[r²SCAN+rVV10] Zn0.67Mg0.33O:S (wurtzite, 8.33% of anion sites substituted), stress-free, Zn32Mg16O44S4 SQS supercell, one configuration: mean Z* of Zn normal to the c axis = 2.00 e, mean Born dynamical charge of Zn along [0001] or [001] (c axis) = 2.07 e, mean Z* of Mg normal to the c axis = 1.93 e, mean Born dynamical charge of Mg along [0001] or [001] (c axis) = 2.02 e, mean Z* of S normal to the c axis = -1.45 e, mean Born dynamical charge of S along [0001] or [001] (c axis) = -1.71 e